GeSi$_3$C$_3$Sn (space group Pm, #6), substitutional As on the Sn site, 1 out of 4 by HSE06 -> DOS within ~0.4 eV of E$_F$ 0.045 states/eV per atom